ωB97X-D3(BJ) gives an intermediate of the gas-phase abstraction MoO2Cl2 + GeH3 → MoO2Cl + GeH3Cl (2S+1 = 2, both reacting bonds (old and new) present) a Mo-Cl internuclear distance for the bond broken in going from reactants to products of 2.48 Å, a Mayer bond order of the reaction's scissile Mo–Cl bond of 0.47, a d(Ge–Cl) for the bond formed by the reaction of 2.25 Å and a Mayer bond order for the germanium–chlorine bond established in the course of the reaction of 0.73.
ωB97X-D3(BJ) predicts that the gas-phase ligand-exchange reaction MoOF<sub>4</sub> + SiCl<sub>4</sub> → MoOClF<sub>3</sub> + SiCl<sub>3</sub>F has a r_Mo–Cl (new bond in product 1) of 2.26 Å, a BO_Mayer(Mo–Cl) of the new bond in product 1 of 1.08, a partial atomic charge (Hirshfeld) on Mo in product 1 of 1.05 e, a new Si–F bond length in the second product of 1.58 Å, a Mayer bond order of the second product's new silicon–fluorine bond of 1.18 and a partial atomic charge of silicon in the second product (Hirshfeld method) of 0.42 e.